Computed values

revPBE run on ordered ScTa₀.₅Nb₀.₅O₄ (P1) finished: theoretical bandgap = 2.85 eV
MACE-MPA-0 (machine-learned potential) run on TaSiC₂ (P6₃mc), (11-20)-oriented surface, 8.0 Å thin film finished: surface energy γ = 1.69 J/m^2
PBE run on RhSi (P21/c) finished: electronic DOS in a window of about ±0.4 eV centered on the Fermi energy = 0.155 states/eV per atom
r2SCAN run on KO₃Br (R3m), (11-20)-oriented surface, 5.9 Å thin film finished: CBM depth below vacuum = 1.82 eV
r2SCAN run on ilmenite-type TiNiO₃ (remark: not the ground state) finished: heat of formation = -2.48 eV atom⁻¹; vs experimental value: formation enthalpy -1202.4 kJ/mol (298 K)
PBEsol run on indium copper oxide (InCu₃O₂) (P2), (100)-oriented surface, 4.6 Å thin film (remark: doubtful: it includes the strain energy of another functional's geometry) finished: surface energy γ = 0.59 J/m^2
PBE run on MnP-type NiSi (Pnma), (100)-oriented surface, 5.1 Å thin film (remark: doubtful: it includes the strain energy of another functional's geometry) finished: surface energy γ = 2.10 J/m^2
PBE run on ordered Sc₀.₂₅In₀.₂₅Ga₀.₅BN₂ (C2) (remark: doubtful) finished: directional harmonic mean hole mass ⟨1/m_h*⟩⁻¹ = 1.382 m₀